Simulation summary

IGZO (P2/m), lithium replacing zinc next to aluminum replacing gallium, Ga and Zn ordered in rows, charge -1
functional: r2SCAN
remark: such values missed their lab check
initial-state shift in O 1s core-electron binding energy (ΔCEBE) from its perfect-crystal value, for a single atom 1.2 Å from the defect center: -0.90 eV
initial-state shift in O 1s core-electron binding energy (ΔCEBE) from its perfect-crystal value, for a single atom 1.5 Å from the defect center: -0.93 eV
initial-state shift in O 1s core-electron binding energy (ΔCEBE) from its perfect-crystal value, for a single atom 2.6 Å from the defect center: -0.79 eV
initial-state O 1s core-level binding-energy shift relative to the perfect crystal (single atom 2.7 Å from the defect center, lower value of the 2 inequivalent sites at that distance): -0.67 eV
initial-state chemical shift of the oxygen 1s binding energy, referenced to the perfect lattice, for the atom with the higher value of 2 distinct kinds lying 2.7 Å from the centre of the defect: -0.57 eV
initial-state shift in O 1s core-electron binding energy (ΔCEBE) from its perfect-crystal value, for a single atom 2.8 Å from the defect center: -0.81 eV

ordered Hf$_{0.5}$Zr$_{0.5}$O$_{2}$ (Pc), silicon replacing hafnium, polar orthorhombic phase, Hf and Zr in alternate (001) planes, charge 0
functional: r2SCAN
remark: such values missed their lab check
initial-state shift in O 1s core-electron binding energy (ΔCEBE) from its perfect-crystal value, for a single atom 1.6 Å from the defect center: 0.71 eV
O 1s binding-energy shift from the defect-free crystal in the initial-state approximation (average of 2 atoms 1.7 Å from the defect center): 0.83 eV
initial-state shift in O 1s core-electron binding energy (ΔCEBE) from its perfect-crystal value, for a single atom 2.4 Å from the defect center: 1.14 eV
initial-state O 1s core-level binding-energy shift relative to the perfect crystal (single atom 2.7 Å from the defect center, lower value of the 2 inequivalent sites at that distance): -0.60 eV
average initial-state O 1s core-level shift (CLS, binding-energy scale) from pristine bulk for 2 atoms in the shell 2.7 Å from the defect center, higher in value of the shell's 2 environments: -0.47 eV
initial-state shift in O 1s core-electron binding energy (ΔCEBE) from its perfect-crystal value, for a single atom 3.0 Å from the defect center: -0.71 eV

alpha-aluminum oxide (R-3c), copper interstitial, charge +1
functional: r2SCAN
remark: such values missed their lab check
O 1s binding-energy shift from the defect-free crystal in the initial-state approximation (average of 6 atoms 2.1 Å from the defect center): 0.80 eV
initial-state shift in O 1s core-electron binding energy (ΔCEBE) from its perfect-crystal value, for a single atom 3.3 Å from the defect center: 0.46 eV

rutile SnO2 (P42/mnm), Al on Sn's site next to Sb on Sn's site, charge 0
functional: r2SCAN
remark: such values missed their lab check
O 1s binding-energy shift from the defect-free crystal in the initial-state approximation (average of 2 atoms 1.2 Å from the defect center): 0.06 eV
O 1s binding-energy shift from the defect-free crystal in the initial-state approximation (average of 2 atoms 2.5 Å from the defect center): -0.44 eV
O 1s binding-energy shift from the defect-free crystal in the initial-state approximation (average of 2 atoms 2.6 Å from the defect center): 0.46 eV
O 1s binding-energy shift from the defect-free crystal in the initial-state approximation (average of 2 atoms 3.3 Å from the defect center): -0.52 eV
O 1s binding-energy shift from the defect-free crystal in the initial-state approximation (average of 2 atoms 3.4 Å from the defect center): 0.42 eV
O 1s binding-energy shift from the defect-free crystal in the initial-state approximation (average of 2 atoms 4.0 Å from the defect center): 0.02 eV

bixbyite In2O3 (Ia-3), vacancy of O next to a vacancy of O, charge +2
functional: r2SCAN
remark: such values missed their lab check
initial-state shift in O 1s core-electron binding energy (ΔCEBE) from its perfect-crystal value, for a single atom 3.1 Å from the defect center: 0.46 eV
O 1s binding-energy shift from the defect-free crystal in the initial-state approximation (average of 2 atoms 3.2 Å from the defect center): 0.86 eV
O 1s binding-energy shift from the defect-free crystal in the initial-state approximation (average of 2 atoms 3.3 Å from the defect center): 1.10 eV
O 1s binding-energy shift from the defect-free crystal in the initial-state approximation (average of 2 atoms 3.9 Å from the defect center): 1.01 eV
O 1s binding-energy shift from the defect-free crystal in the initial-state approximation (average of 2 atoms 4.0 Å from the defect center): 0.96 eV

B1 magnesium oxide, magnesium-site vacancy next to fluorine replacing oxygen, charge -1
functional: r2SCAN
remark: such values missed their lab check
O 1s binding-energy shift from the defect-free crystal in the initial-state approximation (average of 4 atoms 2.5 Å from the defect center): -1.12 eV
initial-state shift in O 1s core-electron binding energy (ΔCEBE) from its perfect-crystal value, for a single atom 3.3 Å from the defect center: -1.24 eV
O 1s binding-energy shift from the defect-free crystal in the initial-state approximation (average of 4 atoms 3.7 Å from the defect center): -0.18 eV

m-hafnia, nitrogen interstitial next to the nitrogen interstitial, charge +2, on the O site with 3 Hf at 2.04 to 2.14 Å
functional: r2SCAN
remark: such values missed their lab check
initial-state O 1s core-level binding energy shift relative to the pristine crystal for an atom 2.9 Å from the defect center (2nd highest value among 3 inequivalent site types at that distance): 0.46 eV
oxygen 1s initial-state core-level shift (CLS) in binding energy with respect to the pristine crystal, for the one atom with the highest value among 3 inequivalent types 2.9 Å from the center of the defect: 0.52 eV
initial-state shift in O 1s core-electron binding energy (ΔCEBE) from its perfect-crystal value, for a single atom 3.2 Å from the defect center: 0.53 eV
initial-state shift in O 1s core-electron binding energy (ΔCEBE) from its perfect-crystal value, for a single atom 3.6 Å from the defect center: 0.75 eV
initial-state shift in O 1s core-electron binding energy (ΔCEBE) from its perfect-crystal value, for a single atom 4.0 Å from the defect center: 0.70 eV
initial-state shift in O 1s core-electron binding energy (ΔCEBE) from its perfect-crystal value, for a single atom 4.3 Å from the defect center: 0.72 eV

anatase titanium dioxide (I4$_{1}$/amd), hydrogen interstitial next to yttrium replacing titanium, charge 0
functional: r2SCAN
remark: such values missed their lab check
initial-state shift in O 1s core-electron binding energy (ΔCEBE) from its perfect-crystal value, for a single atom 1.1 Å from the defect center: 0.39 eV
mean O 1s BE shift vs. defect-free bulk in the initial-state approximation (2 atoms 2.3 Å from the defect centre, lower-valued of 2 groups at this distance): -0.23 eV
initial-state chemical shift of the oxygen 1s binding energy, referenced to the perfect lattice, for the atom with the higher value of 2 distinct kinds lying 2.3 Å from the centre of the defect: -0.19 eV
O 1s binding-energy shift from the defect-free crystal in the initial-state approximation (average of 2 atoms 2.8 Å from the defect center): 0.01 eV
initial-state O 1s core-level binding-energy shift relative to the perfect crystal (single atom 3.2 Å from the defect center, lower value of the 2 inequivalent sites at that distance): -0.28 eV
initial-state chemical shift of the oxygen 1s binding energy, referenced to the perfect lattice, for the atom with the higher value of 2 distinct kinds lying 3.2 Å from the centre of the defect: 0.02 eV

wurtzite zinc oxide (P6$_{3}$mc), hydrogen interstitial next to lithium replacing zinc, charge 0
functional: r2SCAN
remark: such values missed their lab check
mean O 1s BE shift vs. defect-free bulk in the initial-state approximation (3 atoms 2.0 Å from the defect centre, lower-valued of 2 groups at this distance): -0.59 eV
initial-state chemical shift of the oxygen 1s binding energy, referenced to the perfect lattice, for the atom with the higher value of 2 distinct kinds lying 2.0 Å from the centre of the defect: 1.27 eV
initial-state shift in O 1s core-electron binding energy (ΔCEBE) from its perfect-crystal value, for a single atom 3.3 Å from the defect center: 0.03 eV

sinoite (disilicon dinitride oxide), fluorine replacing oxygen, charge -1
functional: r2SCAN
remark: such values missed their lab check
initial-state shift in O 1s core-electron binding energy (ΔCEBE) from its perfect-crystal value, for a single atom 3.4 Å from the defect center: -0.72 eV
initial-state N 1s core-level binding-energy shift relative to the perfect crystal (single atom 3.4 Å from the defect center, lower value of the 2 inequivalent sites at that distance): -0.73 eV
initial-state chemical shift of the nitrogen 1s binding energy, referenced to the perfect lattice, for the atom with the higher value of 2 distinct kinds lying 3.4 Å from the centre of the defect: -0.58 eV
initial-state shift in N 1s core-electron binding energy (ΔCEBE) from its perfect-crystal value, for a single atom 3.6 Å from the defect center: -0.60 eV

beta-Ga2O3 (C2/m), N on O's site next to a vacancy of O, charge +1, on the Ga site with 4 O at 1.84 to 1.87 Å, the O site with 4 Ga at 1.87 to 2.08 Å and the O site with 4 Ga at 1.87 to 2.08 Å
functional: r2SCAN
remark: such values missed their lab check
initial-state O 1s core-level binding-energy shift relative to the perfect crystal (single atom 3.3 Å from the defect center, lower value of the 2 inequivalent sites at that distance): 0.47 eV
initial-state chemical shift of the oxygen 1s binding energy, referenced to the perfect lattice, for the atom with the higher value of 2 distinct kinds lying 3.3 Å from the centre of the defect: 0.54 eV
initial-state shift in O 1s core-electron binding energy (ΔCEBE) from its perfect-crystal value, for a single atom 4.1 Å from the defect center: 1.07 eV
initial-state shift in O 1s core-electron binding energy (ΔCEBE) from its perfect-crystal value, for a single atom 4.4 Å from the defect center: 0.46 eV

hafnium silicate (I4$_{1}$/amd), oxygen–hafnium divacancy, charge -2
functional: r2SCAN
remark: such values missed their lab check
initial-state shift in O 1s core-electron binding energy (ΔCEBE) from its perfect-crystal value, for a single atom 3.5 Å from the defect center: 0.13 eV
initial-state shift in O 1s core-electron binding energy (ΔCEBE) from its perfect-crystal value, for a single atom 5.1 Å from the defect center: 0.77 eV

α-quartz silica, sulfur replacing oxygen next to aluminum replacing silicon, charge +1
functional: r2SCAN
remark: such values missed their lab check
initial-state shift in O 1s core-electron binding energy (ΔCEBE) from its perfect-crystal value, for a single atom 3.3 Å from the defect center: 2.76 eV
initial-state shift in Si 2p core-electron binding energy (ΔCEBE) from its perfect-crystal value, for a single atom 3.4 Å from the defect center: 0.23 eV
initial-state shift in O 1s core-electron binding energy (ΔCEBE) from its perfect-crystal value, for a single atom 3.4 Å from the defect center: 1.37 eV
initial-state shift in O 1s core-electron binding energy (ΔCEBE) from its perfect-crystal value, for a single atom 3.5 Å from the defect center: 1.03 eV
initial-state chemical shift of the oxygen 1s binding energy, referenced to the perfect host, for the atom with the 3rd highest value among 3 distinct kinds located 4.1 Å from the centre of the defect: 0.58 eV
initial-state O 1s core-level binding energy shift relative to the pristine crystal for an atom 4.1 Å from the defect center (2nd highest value among 3 inequivalent site types at that distance): 1.00 eV

m-zirconium dioxide, hydrogen interstitial next to nitrogen replacing oxygen, charge 0, on the O site with 3 Zr at 2.05 to 2.16 Å
functional: r2SCAN
remark: such values missed their lab check
initial-state shift in O 1s core-electron binding energy (ΔCEBE) from its perfect-crystal value, for a single atom 3.3 Å from the defect center: 0.02 eV
initial-state shift in O 1s core-electron binding energy (ΔCEBE) from its perfect-crystal value, for a single atom 3.4 Å from the defect center: 0.06 eV
initial-state shift in O 1s core-electron binding energy (ΔCEBE) from its perfect-crystal value, for a single atom 3.5 Å from the defect center: 0.06 eV

cubic Sc2O3 (Ia-3), interstitial H, charge -1
functional: r2SCAN
remark: such values missed their lab check
O 1s binding-energy shift from the defect-free crystal in the initial-state approximation (average of 3 atoms 2.3 Å from the defect center): -0.34 eV
O 1s binding-energy shift from the defect-free crystal in the initial-state approximation (average of 3 atoms 2.4 Å from the defect center): -0.24 eV
O 1s binding-energy shift from the defect-free crystal in the initial-state approximation (average of 3 atoms 3.4 Å from the defect center): -0.19 eV
O 1s binding-energy shift from the defect-free crystal in the initial-state approximation (average of 2 atoms 4.3 Å from the defect center): -0.32 eV

rutile germania (P4$_{2}$/mnm), oxygen-site vacancy next to aluminum replacing germanium, charge +1
functional: r2SCAN
remark: such values missed their lab check
initial-state shift in O 1s core-electron binding energy (ΔCEBE) from its perfect-crystal value, for a single atom 1.8 Å from the defect center: 0.38 eV
O 1s binding-energy shift from the defect-free crystal in the initial-state approximation (average of 2 atoms 2.0 Å from the defect center): -0.07 eV
initial-state shift in O 1s core-electron binding energy (ΔCEBE) from its perfect-crystal value, for a single atom 2.2 Å from the defect center: -0.27 eV
initial-state shift in Ge 2p core-electron binding energy (ΔCEBE) from its perfect-crystal value, for a single atom 2.5 Å from the defect center: 0.73 eV
initial-state shift in O 1s core-electron binding energy (ΔCEBE) from its perfect-crystal value, for a single atom 2.8 Å from the defect center: -0.27 eV
mean O 1s BE shift vs. defect-free bulk in the initial-state approximation (2 atoms 2.9 Å from the defect centre, lower-valued of 2 groups at this distance): 0.53 eV

zirconium silicate (I4$_{1}$/amd), hydrogen interstitial, charge +1
functional: r2SCAN
remark: such values missed their lab check
initial-state shift in O 1s core-electron binding energy (ΔCEBE) from its perfect-crystal value, for a single atom 1.0 Å from the defect center: 2.28 eV
initial-state shift in O 1s core-electron binding energy (ΔCEBE) from its perfect-crystal value, for a single atom 1.9 Å from the defect center: 0.54 eV
initial-state shift in O 1s core-electron binding energy (ΔCEBE) from its perfect-crystal value, for a single atom 2.3 Å from the defect center: 0.37 eV
O 1s binding-energy shift from the defect-free crystal in the initial-state approximation (average of 2 atoms 2.4 Å from the defect center): 0.30 eV
initial-state shift in O 1s core-electron binding energy (ΔCEBE) from its perfect-crystal value, for a single atom 2.5 Å from the defect center: 0.43 eV
initial-state O 1s core-level binding-energy shift relative to the perfect crystal (single atom 2.9 Å from the defect center, lower value of the 2 inequivalent sites at that distance): 0.33 eV